crystal & space group & case & functional & strain energy [meV atom⁻¹] & mean in-plane stress (negative in compression) [GPa] \\
\hline
ordered In$_{0.375}$Ga$_{0.625}$Se$_{0.75}$S$_{0.25}$ & No. 156 & (0001) plane strained biaxially by +2% & rev-vdW-DF2 & 5.670 & 1.766 \\